Simulation summary

Sb solute atom at the [0001]-tilt Σ7 (21-30) symmetric GB in hexagonal close-packed Ru, substituting for Ru 2.3 Å from the boundary plane, one solute atom per 0.61 nm² | r²SCAN (remark: this method missed its lab check) | segregation energy ΔE_seg from a bulk Ru substitutional site (negative if bound): -0.92 eV